Computed values

Bi2Te3 [R3m], two-dimensional structure, 2 layers thick; r²SCAN+D4; electron affinity 4.46 eV [lab value: Bi2Te3 (R-3m): electron affinity 5.2 eV]
MgY2Te4 [C2/m], (0 1 0) facet, 8.5 Å thick; DFT (LDA); electron affinity 4.12 eV
CaAg2S2 [P-3m1], (11-20) facet, 10.3 Å thick; MS2; electron affinity 3.66 eV
wurtzite MgS [P63mc], (11-20) facet, 6.0 Å thick; r²SCAN+D4; electron affinity 2.56 eV
CsAlTe2 [C2/c], (1 0 0) facet, 11.1 Å thick; MS0; electron affinity 2.45 eV
Si2CSn [Fmm2], (1 0 0) facet, 5.5 Å thick; r²SCAN+SOC; electron affinity 4.59 eV
KTlCdSnTe4 [I222], (0 1 0) facet, 16.8 Å thick; DFT-PBEsol; electron affinity 4.35 eV
SrVZnF6 [P312], (11-20) surface, 8.1 Å film; r²SCAN+rVV10; electron affinity 2.65 eV
Tl2MnSnCl6 [R-3], (10-10) facet, 8.6 Å thick; DFT-r2SCAN (remark: not the ground state); electron affinity 2.92 eV
LuBiO4 [P21/c], (001) surface, 7.6 Å film; TASK; electron affinity 5.35 eV
Ga3Al3Sb2PAs3 [Cm], (0 1 0) facet, 18.4 Å thick; DFT-HSE06; electron affinity 3.98 eV
ordered Hg0.5Zn0.5S [Pna21], (0 1 0) facet, 4.0 Å thick; DFT-PBEsol; electron affinity 3.88 eV
Ca3TaN3 [Cmcm], (0 0 1) facet, 7.6 Å thick; BLYP; electron affinity 1.83 eV
HfW2O8 [P-3m1], two-dimensional structure, 2 layers thick; HISS; electron affinity 4.81 eV
pyrite NaO2, (0 0 1) facet, 10.9 Å thick; DFT-HSE06; electron affinity 2.91 eV
ordered Hg0.2Zn0.8S0.6Te0.4 [R3m], (11-20) facet, 4.1 Å thick; DFT-HSE06; electron affinity 3.16 eV